{"formula": "Ga on Si's site near the interface of SiO2 on the polar faces of Al0.25Ga0.75N", "case": "6.0 Å into the amorphous SiO2 from interface 1, the metal face, (0001), of Al0.25Ga0.75N against SiO2, at a site bonded to 4 O", "xc": "HSE06", "remark": "one site in one model; involves a charge at which the stack's own anions bond to each other; this method missed its lab check", "+1/0 trap level above the Al0.25Ga0.75N valence band edge [eV]": 0.29, "E_CBM(Al0.25Ga0.75N) − ε(+1/0) [eV]": 3.43, "thermodynamic transition level ε(+1/0) relative to the valence band maximum of amorphous SiO2 [eV]": 1.31, "conduction band minimum of amorphous SiO2 minus the (+1/0) charge transition level [eV]": 6.16}